At the RPBE-D3//r2SCAN+rVV10 level, Ga(NMe2)3 adsorbed on hydroxylated wurtzite ZnO(0001), with 5.6 bridging OH per nm² (coverage 0.92 per nm², intact) (remark: not checked against measurements; the slab has an unscreened polarization field; counts from the monomer, though the vapour can be largely dimers; a bond of the surface opens) shows an adsorbate binding energy Eb (more negative = stronger binding) of -3.53 eV.
At the r2SCAN+rVV10//rev-vdW-DF2 level, Al(C2H5)Br2 adsorbed on Al-terminated Al3Ta(110) (remark: the same calculation in rev-vdW-DF2 missed its lab check) shows an adsorption energy ΔE_ads (exothermic negative) of -2.28 eV and an E_f (vs. Al(s), HBr(g), CH4(g), H2(g)) of -2.95 eV.
According to RPBE//rev-vdW-DF2, BHBr2* on Mo(111) (remark: the same calculation in rev-vdW-DF2 missed its lab check) has an adsorption energy ΔE_ads (exothermic negative) of -1.97 eV and a reaction energy to form it from the gases HBr, BH3 and H2 of -3.39 eV.
According to rev-vdW-DF2, Ru(dmpd)2 adsorbed on Ru(0001) precovered with 7.5 NH per nm² (1.59 nm² cell, dmpd: 2,4-dimethylpentadienyl) (remark: this method missed its lab check on clean surfaces) has an adsorption energy ΔE_ads (exothermic negative) of -0.26 eV.
According to rev-vdW-DF2, the HCHO/TiSi2(021) adsorption system (C49 phase, Si outermost layer, axes ordered a < c < b) (remark: this method missed its lab check; the surface itself rearranges) has an adsorption energy ΔE_ads (exothermic negative) of -1.91 eV and a reaction energy to form it from the gases CH4, H2O and H2 of 0.43 eV.
At the optB88-vdW//rev-vdW-DF2 level, SiCl3I/TiSi(210) (Si termination, lattice parameters b < c < a) (remark: the same calculation in rev-vdW-DF2 missed its lab check) shows an adsorption energy ΔE_ads (exothermic negative) of -0.93 eV and a ΔEf [HCl(g)/SiH4(g)/HI(g)/H2(g) reference] of -4.03 eV.
At the ωB97M-V//r2SCAN+rVV10 level, W(NtBu)2(NMe2)2 adsorbed on β-Si3N4(0001) with 6.0 OH and 6.0 NH per nm² (molecularly adsorbed at 0.67 per nm²) (remark: not checked against measurements; the surface is metastable, as it has a lower form) shows an adsorbate binding energy Eb (more negative = stronger binding) of -1.04 eV.
At the RPBE-D3//r2SCAN+rVV10 level, MeOH adsorbed on fluorinated monoclinic ZrO2(-111), with 18.0 F per nm² (molecularly adsorbed at 0.75 per nm²) (remark: not checked against measurements; the surface is metastable, as it has a lower form; a bond of the surface opens) shows an adsorbate binding energy Eb (more negative = stronger binding) of -0.88 eV.
At the rev-vdW-DF2 level, C2H6 on tetragonal MoSi2(112) with Si termination (remark: this method missed its lab check) shows an adsorption energy ΔE_ads (exothermic negative) of -0.24 eV and a ΔEf [CH4(g)/H2(g) reference] of 0.48 eV.
According to RPBE, NH2 on clean CoSi2(111) with a Si-Co-Si trilayer termination (molecularly adsorbed at 0.91 per nm²) (remark: not checked against measurements) has an adsorbate binding energy Eb (more negative = stronger binding) of -3.05 eV.
According to rev-vdW-DF2, BCl3 adsorbed on the bare (111) facet of Rh (molecularly adsorbed at 1.01 per nm²) (remark: the same calculation in r2SCAN+rVV10 missed its lab check; at best metastable, as a reacted form is lower in r2SCAN+rVV10) has an adsorbate binding energy Eb (more negative = stronger binding) of -1.42 eV.
According to rev-vdW-DF2, Al(acac)Cl2 adsorbed on Al-terminated θ-CuAl2(001) (acac: acetylacetonate) (remark: this method missed its lab check; an adsorbate has partly split) has an adsorption energy ΔE_ads (exothermic negative) of -2.04 eV and a formation energy w.r.t. Al(s) + CH4(g) + H2O(g) + HCl(g) + H2(g) of -0.94 eV.